DFT results

Compound, Symmetry, Case, Functional, Remark, "Initial-state Zr 3d BE shift vs. pristine bulk (one atom, 3.8 Å from defect center) [eV]"
monoclinic ZrO2, P21/c, "Ca on Zr's site next to Si on Zr's site, charge -2", r2SCAN, "such values missed their lab check, which had only other elements", -0.75